Within optB88-vdW//rev-vdW-DF2, AlHF on Mo(110) (remark: the same calculation in rev-vdW-DF2 missed its lab check; some starts fell apart, so it may be short-lived) is found to have a formation energy (against Al(s) and HF(g)) of -3.00 eV. Within DFT-r2SCAN, an O atom (bonded to 3 In and 1 Ga; 3.37 Å from the defect) at an O vacancy holding one H (charge +1; as H on metal; the missing O was bonded to 3 In and 1 Ga; nearest metals In at 2.1 Å, In at 2.2 Å, Ga at 2.3 Å, In at 2.3 Å and Ga at 3.3 Å) in non-crystalline InGaZnO4 (remark: such values missed their lab check; a learned potential made the glass) is found to have a quadrupole coupling C_Q of ¹⁷O of -2.04 MHz and a field-gradient asymmetry η of 0.65. Within DFT-r2SCAN, Ag on Si's site in MoSi2 (I4/mmm) (remark: not checked against measurements; may not be converged with the cell's size) is found to have a formation energy relative to that of Ag's most stable site (extreme Mo-rich limit, where a native defect costs no energy) of 0.00 eV, a formation energy relative to that of Ag's most stable site (extreme Si-rich limit, where a native defect costs no energy) of 3.78 eV and a formation energy relative to that of Ag's most stable site (chemical potentials midway between their two extremes) of 0.00 eV. an adsorbed layer of CN on Si-terminated TaSi2(10-12) (1.53 nm² cell) was studied in optB88-vdW//rev-vdW-DF2 (remark: not checked against measurements; the surface itself rearranges; may be far too high, as forms that rebuild the surface were set aside), where its mean formation energy per adsorbate (11.8 per nm², against CH4(g), NH3(g) and H2(g)) equals 2.36 eV. Within DFT-r2SCAN, a C–H defect pair (C_{Si}–H_{i}) in α-quartz O2Si (charge +1, C1 symmetry, atom: the defect's C, with 3 O as neighbours) is found to have a single-atom (Einstein) wavenumber (stiffest axis, with all other atoms held) of 1318 cm-1, a single-atom (Einstein) wavenumber (middle axis, with all other atoms held) of 1280 cm-1 and a single-atom (Einstein) wavenumber (softest axis, with all other atoms held) of 645 cm-1. the HF2⁻-induced splitting of the Si–N bond of the water-solvated silicon nitride cluster Si(OH)F2-NHSiH3 (3 further explicit waters, etchant at 1 mol/L, associative path) was studied in ωB97M-V/C-PCM//B3LYP-D4 (remark: this method missed its lab check; the change with temperature is unreliable; ωB97M-V's Si-N barriers are far below those from measured etch rates), where its log10 of the Eyring rate per bond in s⁻¹ (80 °C, 1 mol/L of etchant) equals 8.2. gaseous TiF(NMe2) (name: (dimethylamido)fluorotitanium) was studied in ωB97X-D3(BJ), where its Ti-F distance equals 1.822 Å, its Ti-N distance equals 1.893 Å and its F-Ti-N angle equals 135 degrees. Within rev-vdW-DF2 with HSE06 band edges, Mn substituting for Cd in CdMg3Te4 (No. 215) (an ordered alloy, with the pure elements as reservoirs) (remark: not checked against measurements) is found to have a formation energy with Fermi level in mid gap of 0.57 eV and a most stable charge with Fermi level in mid gap of 0.00 e.